Simulation summary

At the PBEsol level, CdMg2SeTe2 [C222] shows a theoretical band gap of 0.81 eV.
At the PBEsol level, Cd₂Hg₂ZnS₅ [I4̄m2, tetragonal] (remark: without LO-TO splitting) shows a highest zone-center phonon of 291 cm-1.
At the MS2 level, PdPbF₆ [R3̄, rhombohedral] (-2% biaxial strain in the (0001) plane) shows a theoretical smallest direct gap of 2.493 eV.
At the PBEsol level, Y₂ZrN₃ [I4/mmm, tetragonal] shows a volume of 13.3 Å³/atom.
At the r2SCAN level, CsRb₃TeHI [Imm2, orthorhombic] (+3% shear strain between [100] and [010]) (remark: without LO-TO splitting) shows a highest zone-center phonon of 712 cm-1.
At the MACE-MPA-0 (machine-learned potential) level, MgScIrPb [F4̄3m, cubic] shows a formation energy of -0.25 eV/atom.
According to PBEsol, hexagonal InFeO₃ (at 12 GPa) (remark: not the ground state; doubtful; without LO-TO splitting) has a highest zone-center phonon of 737 cm-1.
According to r2SCAN, Ga2Al3As5 [Cm] (-2.4% uniaxial strain along [100]) (remark: without LO-TO splitting) has a highest zone-center phonon of 379 cm-1.
At the optB88-vdW level, La2Rh [R-3m] shows a formation energy of -0.53 eV/atom.
At the PBEsol level, In₂AlGaB₂Sb₆ [P1, triclinic] (remark: without LO-TO splitting) shows a highest zone-center phonon of 546 cm-1.
At the r²SCAN+rVV10 level, AcCuTeO₆ [P312, trigonal] (+2.4% shear strain between [11-20] and [0001]) shows a largest spin moment on one atom of 1.035 μB, an energy relative to the unstrained cell of 1.547 meV/atom and a shear stress of 1.517 GPa.
According to rVV10, HfMoSe2Te2 [P-3m1] has a volume of 25.9 Å³/atom.
According to mBEEF, SrPtGa [P6̄m2, hexagonal] has a volume of 24.4 Å³/atom.
According to r2SCAN, ScSbS [P4/nmm, tetragonal] has a density of states within about 0.2 eV of the Fermi level of 0.389 states/eV per atom, a Drude plasma energy (mean over directions) of 5.279 eV, a Drude plasma energy (in the basal plane) of 6.415 eV, a Drude plasma energy (along c) of 1.151 eV, a resistivity times mean free path, ρλ (mean over directions) of 14.94 10⁻¹⁶ Ω m² and a resistivity times mean free path, ρλ (in the basal plane) of 10.20 10⁻¹⁶ Ω m².
At the PBEsol level, Zn₂Sb₂O₇ [C2/c, monoclinic] shows a volume of 14.3 Å³/atom.
According to SG4, Mg5S4Te [I-4m2] (-1% biaxial strain in the (001) plane) has a lowest optical phonon at the zone centre (negative if imaginary) of 43.02 cm⁻¹, a mean electronic relative permittivity of 4.570, a long-wavelength refractive index (mean over directions) of 2.138 and a birefringence (extraordinary less ordinary index) of -0.004.
At the r2SCAN level, Fe₃Al [Fm3̄m, cubic] (+2% biaxial strain in the (001) plane) shows a lowest optical phonon at the zone centre (negative if imaginary) of 178.5 cm⁻¹.
At the r²SCAN+D3(BJ) level, NiTe [R3̄m, rhombohedral] (-2% uniaxial strain along [1-100]) shows a mean transverse strain of 0.604 %.
According to r²SCAN+rVV10, MgAu₆In [P6̄m2, hexagonal] (remark: doubtful) has a density of states within about 0.2 eV of the Fermi level of 0.282 states/eV per atom.
According to HSE06, TaMo₂Mn [Immm, orthorhombic] has a formation energy of 0.38 eV/atom.
At the HSE06 level, Ca2HgP2 [I4/mmm] shows a theoretical smallest direct gap of 1.617 eV.
At the LDA level, Cs₂KIrH₆ [Fm3̄m, cubic] shows a lowest optical phonon at the zone centre (negative if imaginary) of 71.62 cm⁻¹.
According to DD-r²SCANH, RbGaAsH [P3m1, trigonal] has a theoretical band gap of 1.93 eV.
According to PBEsol, ScInCdAl [Pmmm, orthorhombic] has a volume of 19.7 Å³/atom.